Compound & System & Method & Remark & Result \\
\hline
Ta-on-Hf substitutional defect near the amorphous HfO2/amorphous SiO2 heterointerface & within a-HfO2, 0.1 Å beyond interface 2, first shell of 7 O & HISS & one site in one model; a metastable level in HSE06; includes a wider rearrangement of the stack; the same calculation in HSE06 missed its lab check & (+1/0) charge transition level above the VBM of amorphous HfO2 4.82 eV; (0/-1) charge transition level above the VBM of amorphous HfO2 4.81 eV \\
an O vacancy with added N near the interface of amorphous HfO2 on amorphous Al2O3 & 0.1 Å into the amorphous Al2O3 from interface 1 & HSE06 hybrid DFT & one site in one model; includes a wider rearrangement of the stack; this method missed its lab check & (+2/+1) charge transition level above the VBM of amorphous HfO2 2.26 eV; (+1/-1) charge transition level above the VBM of amorphous HfO2 2.40 eV \\